Calculated properties

- CH$_4$SCl$_4$ in P$\bar{1}$: r2SCAN+D4 formation energy per atom -0.36 eV/atom
- MnScTiO$_4$ in C2/m: r2SCAN+U+rVV10 formation energy per atom -3.12 eV/atom